Computed values

rhombohedral HgGaSbTe in R3m, rhombohedral (element: Hg) was studied in r2SCAN, harmonic, where its square root of the one-axis MSD of mercury atoms at 298 K calculated with the r²SCAN functional equals 0.183 Å.